Computed values

BaPd₂BiAs (space group P4mm, #99) by SevenNet-0 (machine-learned potential) (remark: doubtful: it relaxed to a cell whose proportions differ from the given one's by over 8%) => ΔE_mix vs. P4/mmm BaPd₂As₂ and P4/mmm BaPd₂Bi₂ -9.524 meV/atom
Ba₂Pd₄Bi₃As (space group I4mm, #107) by PBEsol (remark: doubtful: the cell and its end members may not have kept one structure) => ΔE_mix vs. P4/mmm BaPd₂As₂ and P4/mmm BaPd₂Bi₂ 18.33 meV/atom